First-principles data

- Ca$_2$Na$_2$SeTeF$_2$ (P4mm): SevenNet-0 (machine-learned potential) elastic stiffness constant C$_{44}$ 1.54 GPa, Poisson's ratio (Voigt–Reuss–Hill average) 0.417, longitudinal wave velocity of the polycrystalline aggregate 3.834 km s⁻¹, speed of sound (shear waves, polycrystal) 1.447 km s⁻¹, θ$_D$^el 175.5 K
- Ru$_5$Ni (P4/mmm): PET-OMat-S (machine-learned potential) elastic stiffness constant C$_{44}$ 203.1 GPa, Poisson's ratio (Voigt–Reuss–Hill average) 0.266, longitudinal wave velocity of the polycrystalline aggregate 6.310 km s⁻¹, speed of sound (shear waves, polycrystal) 3.562 km s⁻¹, θ$_D$^el 497.0 K
- HgCd2S2Te (P3m1): Stillinger-Weber (force field) elastic stiffness constant C$_{44}$ 24.17 GPa, Poisson's ratio (Voigt–Reuss–Hill average) 0.294, longitudinal wave velocity of the polycrystalline aggregate 3.762 km s⁻¹, speed of sound (shear waves, polycrystal) 2.031 km s⁻¹, θ$_D$^el 223.5 K
- ZnSiN$_2$ (R$\bar{3}$m): PET-MAD-S 1.6 (machine-learned potential) elastic stiffness constant C$_{44}$ 50.32 GPa, Poisson's ratio (Voigt–Reuss–Hill average) 0.298, longitudinal wave velocity of the polycrystalline aggregate 8.254 km s⁻¹, speed of sound (shear waves, polycrystal) 4.426 km s⁻¹, θ$_D$^el 721.1 K